| Formula | Space group | Case | Method | Remark | Result |
|---|---|---|---|---|---|
| TiAl | P4/mmm | nitrogen trapped by the titanium vacancy, N next to 2 Al and 3 Ti, including the vacancy's formation, N taken from NH3 with release of H2, removed Ti referred to the pure element | PBEsol on rescaled r2SCAN geometries | not checked against measurements; run without spin, though r2SCAN would give the crystal moments; a site further from the vacancy may bind it more | solution energy E_sol excluding zero-point energy 0.77 eV; dissolution energy with r2SCAN zero-point correction 0.35 eV |
| single Sb atom on S-deficient freestanding monolayer 1H-WS2, two neighbouring S atoms removed from the top surface | - | - | rev-vdW-DF2 on r2SCAN+rVV10 geometries | the same calculation in r2SCAN+rVV10 missed its lab check | adsorption energy at the most stable site, relative to the isolated atom (positive = bound) 3.23 eV; energy of the transition state for crossing the sheet, with the free atom as zero 3.69 eV; energy of the lowest-energy site referenced to the adatom on the pristine sheet -2.94 eV; energy of the penetration transition state referenced to the adatom on the pristine sheet 3.97 eV |
| COOH adsorbed on the Rh(111) surface | - | - | rev-vdW-DF2 | - | net Bader charge of the adsorbate -0.24 e; work-function difference between the surface with and without the adsorbate, one adsorbate per 1.01 nm² 0.05 eV; top harmonic vibrational frequency of the adsorbed species 3554 cm^-1 |
| Pt(MeCp)Me3 adsorbed on Si(100)-(2×1), with one H on each dimer atom | - | coverage 0.85 per nm², intact | HSE06-D3//r2SCAN+rVV10 | not checked against measurements | adsorption energy E_ads (negative = exothermic) -0.68 eV |
| organosilicate glass (SiCOH) with 25% of the bridging O atoms replaced by CH2 (Si32C16O48H32 supercell) | - | one NH3 molecule, at one cell's lowest site, centred 2.43 Å from the nearest atom of the undisturbed glass, closest contact H to O 2.31 Å, at rest | r2SCAN+rVV10 | the glass is a bond-switching model | total Bader charge of the molecule 0.02 e; max. bond length (molecule) 1.021 angstrom; maximum atomic displacement of the glass 0.16 angstrom; glass-network distortion energy ΔE_dist 0.02 eV |
| gaseous HfF4(thf) | - | thf: tetrahydrofuran | PBE0-D3(BJ) | - | μ 6.73 D; energy of the highest-lying occupied molecular orbital -8.88 eV; calculated frontier orbital energy gap 8.35 eV; vibrational zero-point energy 334.0 kJ mol⁻¹; S°_298 483 J/(mol K); harmonic wavenumber of the most intense infrared absorption 621 cm^-1 |
| AlN(0001) surface terminated by NH2 on three quarters of the top Al and by NH3 on the remaining quarter | - | reaction N-H* + MoCl5 → N-MoCl4* + HCl, 1.00 nm² cell | rev-vdW-DF2//r2SCAN+rVV10 | r2SCAN+rVV10 missed its lab check on barriers; a lower path may exist; a proton moves first, over the path's highest saddle; other bonds change too; the polar slab has an unscreened field | transition-state energy (relative to the separated reactants, after a proton's move) -0.50 eV |
| gas-phase dissociative electron attachment e⁻ + BH2(OMe) → BH2 + OCH3⁻ | - | - | ωB97M-V//ωB97X-D3(BJ) | not checked against measurements | thermochemical threshold E_th(0 K) 4.55 eV |
| polar orthorhombic (Pca21) Hf0.5Zr0.5O2 with Ga on 6.25% of the cation sites and compensating vacancies on 1.56% of the O sites | - | (111) film at -1% biaxial strain, one quasi-random Hf15Zr15Ga2O63 cell, uniform polarization reversal through the tetragonal structure | HSE06 on r2SCAN+rVV10 geometries | not checked against measurements; the tetragonal structure is distorted | ferroelectric switching barrier 36.6 meV per formula unit |
| α-cristobalite SiO2(101) with a surface NH2 density of 4.9 nm⁻² | - | band of the symmetric N-H stretch of NH2 bonded to Si (4 modes per cell) at the reacting site after the step N-H* + HfCl4 → N-HfCl3* + HCl, 1.6 nm² cell | r2SCAN+rVV10 | such values missed their lab check in r2SCAN+rVV10; one of several forms of this termination; the product may have lower forms | ν̃_harm of the band's lowest-wavenumber component 3466 cm^-1; harmonic frequency ω of the band's highest-frequency mode 3488 cm^-1; harmonic wavenumber ν̃ probed by a surface-normal electric field 3474 cm^-1; harmonic wavenumber for an electric field parallel to the surface 3468 cm^-1 |
| Ru(0001) whose terrace holds 4.0 Cl atoms per nm² | - | etch step *RuO2Cl + *Cl → RuO2Cl2(g) (the Ru is an adatom, and takes Cl from the terrace), 1.01 nm² cell | rev-vdW-DF2//r2SCAN+rVV10 | not checked against measurements; a structure isn't fully relaxed | reaction energy, final state the adsorbed product in its most stable form found 0.19 eV; product desorption energy, starting from its lowest-energy adsorption mode found 5.28 eV |
| first intermediate of Si-N bond cleavage by H2PO4⁻ in the silicon nitride cluster model Si(NH2)3-N(SiH3)2 in aqueous solution | - | 3 further explicit waters, etchant at 1 mol/L, associative path; at this point: adduct | ωB97M-V/SMD//B3LYP-D4 | - | Si-N Wiberg bond order (bond to the leaving group) 0.61; IAO net charge q(Si) of the central atom 1.71 e; IAO charge on the leaving N -1.33 e; Wiberg bond order of the new Si–O bond 0.61 |
| OH-terminated amorphous Al2O3 (7.2 OH nm⁻²) | - | N atom (bonded to 2 C and Al, and to Al of the surface) of intact adsorbed Al(NMe2)3, coverage 0.90 per nm² | r2SCAN ΔSCF on r2SCAN+rVV10 geometries | its lab check passed, but had no case like this; one small patch, and a learned potential made the glass; the surface is metastable, as it has a lower form; at best metastable, as a reacted form is lower; a bond of the surface opens | E_B(N 1s) (adsorbate-free surface E_vac = 0, calibrated to one experimental line) 403.85 eV |
| reactant complex (RC) of the protolysis TiCl4(g) + HCOOH(g) → Ti(HCOO)Cl3(g) + HCl(g) | - | singlet | ωB97M-V//ωB97X-D3(BJ) | not checked against measurements | relative enthalpy ΔH at 298 K (isolated reactants taken as zero) -36.9 kJ mol⁻¹ |
| pseudomorphic tantalum on a bare MgO (100) surface | - | - | rev-vdW-DF2 | the same calculation in r2SCAN+rVV10 missed its lab check on wetting | formation energy per atom of monolayer 1 relative to the unstrained bulk metal (negative = wetting) 2.39 eV; energy per atom to add ML 2, referenced to strain-free bulk metal -0.13 eV; energy per atom to add ML 3, referenced to strain-free bulk metal 0.23 eV; change in surface energy on adding the first monolayer, relative to the bulk metal 4.36 J/m^2; −E_ads per atom for the first monolayer, relative to free atoms (positive = bound) 5.86 eV |
| non-crystalline Ga-Zn oxide of metal composition Ga:Zn = 1:5 | - | Zn atom (bonded to 4 O; 2.79 Å from the defect) at interstitial H (charge -1; as H on metal; nearest metals Ga at 1.6 Å, Zn at 2.0 Å, Zn at 2.8 Å, Zn at 2.9 Å and Zn at 3.1 Å) | r2SCAN | such values missed their lab check; a learned potential made the glass; usually not the lowest form at this charge; includes a lasting rearrangement of the glass | ⁶⁷Zn quadrupole coupling constant (C_Q) -7.6 MHz; EFG asymmetry parameter η 0.56 |